Calculated properties

monoclinic HfO2 [P21/c], interstitial N, net spin 0 μB at charge +3 and 1 μB at charge +2; r2SCAN meta-GGA (remark: a lower electronic state was found; the host also self-traps holes; such energies were too low in their lab check); optical ionization energy (vertical) for hole detrapping from charge +3 1.44 eV
alpha-quartz SiO2 [P3221], Ga on Si's site next to interstitial H, net spin 1 μB at charge -1 and 0 μB at charge -2, in a metastable form at charge -1; r2SCAN meta-GGA (remark: one charge is never the lowest (negative U); the pair isn't bound at some charges; such energies were too low in their lab check); vertical photoionisation energy for electron release from charge state -2 4.05 eV; vertical emission energy for recombination of a valence band hole with the defect in charge state -2 2.56 eV